Simulation summary

FeCoIrAl in F-43m
functional: r2SCAN meta-GGA
formation enthalpy: -0.6 eV/atom

Cs3NaPb2F9 in P-3m1
functional: r2SCAN meta-GGA
formation enthalpy: -2.7 eV/atom

MgCrRh4In2 in P4/mmm
functional: r2SCAN meta-GGA
formation enthalpy: -0.5 eV/atom

ScCoPtAl in F-43m
functional: r2SCAN meta-GGA
formation enthalpy: -0.9 eV/atom

Sr2Pb2SmCu3O8 in P4/mmm
functional: r2SCAN+U
formation enthalpy: -2.0 eV/atom

CsLaNiBr6 in P312
functional: r2SCAN+U+rVV10
formation enthalpy: -1.6 eV/atom

Tm2V2O7 pyrochlore
functional: r2SCAN+U
formation enthalpy: -3.3 eV/atom

CoScCl6 in C2
functional: r2SCAN+U+rVV10
formation enthalpy: -1.5 eV/atom

YZn2Ga2 in I4/mmm
functional: r2SCAN meta-GGA
formation enthalpy: -0.5 eV/atom

UPt2Si2 in P4/nmm
functional: r2SCAN meta-GGA
formation enthalpy: -1.0 eV/atom

Ti12PdZn3 in P4/mmm
functional: r2SCAN meta-GGA
formation enthalpy: -0.1 eV/atom

Y3HfAl8 in P3m1
functional: r2SCAN meta-GGA
formation enthalpy: -0.5 eV/atom

CsTlPuSe3 in P2_1/m
functional: r2SCAN+rVV10
formation enthalpy: -1.3 eV/atom

NiRhSi2 in P4mm
functional: r2SCAN meta-GGA
formation enthalpy: -0.6 eV/atom

Cs3Rb2IrO6 in C2/m
functional: r2SCAN meta-GGA
formation enthalpy: -1.3 eV/atom

Y5IrAu4 in P4/mmm
functional: r2SCAN meta-GGA
formation enthalpy: -0.9 eV/atom

DyFe4Al8 in I4/mmm
functional: r2SCAN meta-GGA
formation enthalpy: -0.4 eV/atom

BaCu2Sb3 in I4/mmm
functional: r2SCAN+rVV10
formation enthalpy: -0.4 eV/atom

BaAgCuS2 in Cmme
functional: r2SCAN meta-GGA
formation enthalpy: -1.1 eV/atom

Ti4Mo3Rh in Pmmm
functional: r2SCAN meta-GGA
formation enthalpy: -0.3 eV/atom

ScZrRhZn in P4mm
functional: r2SCAN meta-GGA
formation enthalpy: -0.6 eV/atom

CsMgNpF6 in Imma
functional: r2SCAN meta-GGA
formation enthalpy: -3.8 eV/atom

Y2AuZn in P4/mmm
functional: r2SCAN meta-GGA
formation enthalpy: -0.7 eV/atom

La2MnN4 in Pnma
functional: r2SCAN meta-GGA
formation enthalpy: -1.2 eV/atom